Simulation summary

[DFT (PBEsol)] Sc2Zn3Ge (R-3m): formation enthalpy = -0.5 eV/atom